Calculated properties

rev-vdW-DF2 predicts that H2 adsorbed on Si-terminated tetragonal MoSi2(112) precovered with 3.2 CH per nm² (1.24 nm² cell) has a d_H–H of the adsorbed species of 0.75 Å.